{"formula": "adsorbate-free Ge(100) with buckled Ge-Ge dimers in a p(2×2) arrangement", "case": "N atom (in N2, which has no bond to the surface; bonded to N; one of 2 alike) of reacted N2O (split into N2 (with no bond to the surface) and O (on Ge)), adsorbate coverage of 0.78 per nm²", "xc": "PBEsol ΔSCF on r2SCAN+rVV10 geometries", "remark": "not checked against measurements; other products may be lower; less sure, as electrons probably drifted into a level that the hole pulls down; a charge-transfer final state, so the main line may lie higher", "N 1s core-level shift (CLS) from N bonded to N in the free N2O molecule [eV]": -3.09}
{"formula": "GaN", "case": "P–vacancy complex (P_N–V_N), charge +3, atom: N with 4 Ga at 1.88 to 2.03 Å, 3.2 Å from the defect", "xc": "HSE06 ΔSCF on r2SCAN geometries", "remark": "such values missed their lab check", "N 1s core-level shift relative to the perfect crystal [eV]": 1.34}
{"formula": "beta-Si3N4", "case": "Ag dopant on a Si site, charge -3, atom: N with 2 Si at 1.62 Å and 1 Ag at 2.24 Å, 2.2 Å from the defect", "xc": "HSE06 ΔSCF on r2SCAN geometries", "remark": "such values missed their lab check", "N 1s binding energy shift with respect to the corresponding site in the pristine bulk [eV]": -3.63, "N 1s BE shift referenced to the mean over N sites in the pristine host [eV]": -3.93}
{"formula": "CoSi2(111) without adsorbates, its outer trilayer consisting of one Co plane between two Si planes", "case": "N atom (bonded to 2 H, and to Si and Co of the surface) of intact adsorbed NH2, adsorbate coverage of 0.91 per nm²", "xc": "r2SCAN ΔSCF on r2SCAN+rVV10 geometries", "remark": "not checked against measurements", "N 1s BE shift from N with 3 bonded H neighbors in NH3 vapor (WF of the adsorbate-free surface added) [eV]": -1.52, "initial-state (IS) shift of the N 1s core-electron binding energy from that of N attached to 3 H in gaseous NH3, corrected by adding the adsorbate-free surface's work function [eV]": 2.67, "final-state (FS) term of the N 1s CLS (ref. N bound to 3 H in NH3 gas, adsorbate-free surface WF added) [eV]": -4.19}
{"formula": "α-cristobalite SiO2(101) with 4.9 Q³ silanols/nm²", "case": "N atom (in C4H12NO3Si; bonded to 2 C and Si; accepting an H bond from O) of the adsorbed product of the step O-SiMe2(NMe2)* + O3 → O-SiMe2(NMeCH2-OOOH)* (earlier: SiMe2(NMe2)2 binds at O-H and loses NMe2 as HNMe2), adsorbate coverage of 0.61 per nm²", "xc": "r2SCAN ΔSCF on r2SCAN+rVV10 geometries", "remark": "not checked against measurements; the product may have lower forms", "N 1s CLS (ref.: N bonded to 2 C and 1 Si in BDMADMS gas) [eV]": 1.09, "N 1s core-level shift in the initial-state approximation, referenced to N bonded to 2 C and Si in gaseous Me2Si(NMe2)2 [eV]": 1.84, "final-state contribution to the N 1s binding-energy shift relative to N bonded to 2 C and Si in gas-phase SiMe2(NMe2)2 [eV]": -0.75}
{"formula": "Si3N4 on the polar faces of GaN", "case": "N atom (bonded to 3 Si at 1.66 to 1.78 Å; 2.6 Å from the defect's centre; 4.5 Å into the amorphous Si3N4 from the interface at the Ga face (0001) of GaN) at an N vacancy (charge +1; 5.5 Å into the amorphous Si3N4 from the interface at the Ga face (0001) of GaN) in a stack", "xc": "HSE06 ΔSCF", "remark": "atoms' shifts narrowly missed their lab check; one small model of the interface", "XPS binding-energy shift of N 1s from the same atom's defect-free value [eV]": 0.04}
{"formula": "AlN", "case": "C dopant on an Al site, charge -1, atom: N with 1 C at 1.59 Å and 3 Al at 1.91 to 1.93 Å, 1.6 Å from the defect", "xc": "r2SCAN ΔSCF", "remark": "such values missed their lab check", "N 1s core-level shift relative to the perfect crystal [eV]": 0.11, "N 1s initial-state CLS vs. defect-free bulk [eV]": 0.37, "final-state term of the N 1s CLS (referenced to the defect-free bulk) [eV]": -0.26}
{"formula": "bare monoclinic HfO2(-111)", "case": "N atom (bonded to 2 C and Hf; one of 2 alike) of intact adsorbed Hf(NMe2)4, coverage 0.76 per nm²", "xc": "PBEsol ΔSCF on r2SCAN+rVV10 geometries", "remark": "not checked against measurements", "N 1s BE shift from N attached to 2 C and one Hf in TDMAHf vapor [eV]": -0.55}
{"formula": "bare, unpassivated (0001) surface of the α polymorph of Al2O3", "case": "N atom (in C2H6N; bonded to 2 C, and to Al of the surface) of reacted SiMe2(NMe2)2 (split into C4H12NSi (on Al and O) and C2H6N (on Al)), adsorbate coverage of 0.73 per nm²", "xc": "HSE06 ΔSCF on r2SCAN+rVV10 geometries", "remark": "not checked against measurements; other products may be lower", "N 1s CLS (ref.: N bonded to 2 C and 1 Si in BDMADMS gas) [eV]": -1.67}
{"formula": "bare Ir(111)", "case": "N atom (in C4H13NSi2; bonded to H and 2 Si, and to Ir of the surface) of reacted SiMe3(NHSiMe3) (split into C4H13NSi2 (on Ir) and 2 × CH3 (on Ir)), coverage 0.98 per nm²", "xc": "r2SCAN ΔSCF on r2SCAN+rVV10 geometries", "remark": "not checked against measurements; other products may be lower", "core-level N 1s binding-energy shift (relative to N bonded to H and 2 Si in gaseous SiMe3(NHSiMe3), after adding the adsorbate-free surface's work function) [eV]": 0.46, "initial-state part of the N 1s shift (relative to N bonded to H and 2 Si in gaseous SiMe3(NHSiMe3), after adding the adsorbate-free surface's work function) [eV]": 3.19, "final-state (screening) part of the N 1s shift (relative to N bonded to H and 2 Si in gaseous SiMe3(NHSiMe3), after adding the adsorbate-free surface's work function) [eV]": -2.73}
{"formula": "NiSi(010) (clean surface, Pnma indexing, b = shortest axis)", "case": "N atom (bonded to 3 Si, and to Si of the surface) of intact adsorbed trisilylamine, adsorbate coverage of 0.89 per nm²", "xc": "RPBE ΔSCF on r2SCAN+rVV10 geometries", "remark": "not checked against measurements; the thin slab distorts; the surface is metastable, as it has a lower form; partly dissociated, with a bond stretched by over 18%; at best metastable, as a reacted form is lower", "N 1s BE shift from N with 3 bonded Si neighbors in SiH3(NSi2H6) vapor (WF of the adsorbate-free surface added) [eV]": -0.69}
{"formula": "sinoite (Si2N2O)", "case": "Sb dopant on a Si site, charge +1, atom: N with 2 Si at 1.73 to 1.74 Å and 1 Sb at 1.92 Å, 1.9 Å from the defect", "xc": "r2SCAN ΔSCF", "remark": "such values missed their lab check", "N 1s core-level shift relative to the perfect crystal [eV]": 1.24, "N 1s initial-state CLS vs. defect-free bulk [eV]": 1.64, "final-state term of the N 1s CLS (referenced to the defect-free bulk) [eV]": -0.40}
{"formula": "bare Rh(111) slab", "case": "N atom (bonded to 3 Rh of the surface) of adsorbed atomic N, adsorbate coverage of 1.01 per nm²", "xc": "r2SCAN ΔSCF on r2SCAN+rVV10 geometries", "remark": "not checked against measurements", "N 1s BE shift from N with 3 bonded H neighbors in NH3 vapor (WF of the adsorbate-free surface added) [eV]": -3.03, "initial-state (IS) shift of the N 1s core-electron binding energy from that of N attached to 3 H in gaseous NH3, corrected by adding the adsorbate-free surface's work function [eV]": 2.93, "final-state (FS) term of the N 1s CLS (ref. N bound to 3 H in NH3 gas, adsorbate-free surface WF added) [eV]": -5.96}
{"formula": "InGaZnO4", "sg": "P2/m", "case": "N–Si complex (N_O–Si_Ga), Ga and Zn ordered in rows, charge +2, on the O site with 2 Ga at 1.90 Å and 2 Zn at 1.99 to 2.34 Å, atom: N with 1 O at 1.59 Å, 1 Si at 1.74 Å, 1 Ga at 2.01 Å and 1 Zn at 2.06 Å, part of the defect", "xc": "PBEsol ΔSCF on r2SCAN geometries", "remark": "such values missed their lab check; less sure, as charge may have moved towards the hole", "N 1s binding energy minus that of nitrogen substituting for oxygen in charge state -1 [eV]": 3.71}
{"formula": "diamond cubic Si", "sg": "Fd-3m", "case": "Al on Si's site next to N on Si's site, charge 0, atom: N with 3 Si at 1.97 Å and 1 Al at 2.12 Å, part of the defect", "xc": "PBEsol ΔSCF on r2SCAN geometries", "remark": "such values missed their lab check; one k-point can split like atoms by about 0.3 eV; less sure, as charge may have moved towards the hole", "N 1s binding energy minus that of nitrogen substituting for silicon in charge state -1 [eV]": 1.41}
{"formula": "(111)-oriented TiN with O on every N site of the next growth layer and H attached to one of every three such O atoms", "case": "N atom (in C6H18HfN3; bonded to 2 C and Hf; one of 3 alike) of the adsorbed product of the step O-H* + Hf(NMe2)4 → O-Hf(NMe2)3* + HNMe2, adsorbate coverage of 1.08 per nm²", "xc": "RPBE ΔSCF on r2SCAN+rVV10 geometries", "remark": "not checked against measurements; an idealized termination; the product may have lower forms; the hole is probably overscreened in this small cell", "N 1s core-level shift relative to N bonded to 2 C and Hf in gas-phase Hf(NMe2)4 (adsorbate-free surface's work function added) [eV]": -0.80}
{"formula": "bare RuAl(110)", "case": "N atom (bonded to 2 C and Zr, and to Ru of the surface; one of 2 alike) of intact adsorbed ZrCp(NMe2)3, coverage 1.00 per nm²", "xc": "RPBE ΔSCF on r2SCAN+rVV10 geometries", "remark": "not checked against measurements", "N 1s BE shift (adsorbate-free surface WF added, ref. N bonded to 2 C and Zr in ZrCp(NMe2)3 gas) [eV]": 0.45}
{"formula": "Si(001)–Si2N2O interface", "case": "N atom (bonded to 3 Si at 1.77 to 1.83 Å; 0.1 Å into the Si from the interface) in a stack", "xc": "r2SCAN ΔSCF on HSE06 geometries", "remark": "atoms' shifts narrowly missed their lab check; one small model of the interface; includes this model's interface dipole", "N 1s XPS peak shift towards higher binding energy from the average position inside the amorphous Si2N2O [eV]": -0.08}
{"formula": "monoclinic ZrO2(-111) hydroxylated to 4.5 bridged OH groups/nm²", "case": "N atom (in C7H12NOZr; bonded to 2 C and Zr, and to Zr of the surface) of the adsorbed product of the step O-Zr(C5H5)(NMe2)2* + H2O → O-Zr(C5H5)(NMe2)(OH)* + HNMe2 (earlier: ZrCp(NMe2)3 binds at O-H and loses NMe2 as HNMe2), adsorbate coverage of 0.75 per nm²", "xc": "HSE06 ΔSCF on r2SCAN+rVV10 geometries", "remark": "not checked against measurements; the product may have lower forms", "N 1s BE shift vs. N bonded to 2 C and Zr in ZrCp(NMe2)3(g) [eV]": -0.20}